DFT results

monoclinic TaMo2Te6 (C2/m) by r2SCAN+rVV10 -> shear modulus of elasticity 20.3 GPa, modulus of elasticity 51.2 GPa, Poisson coefficient 0.26, volumetric mass density 7.94 g cm⁻³, bulk modulus B 28.0 GPa, universal anisotropy index A^U 6.3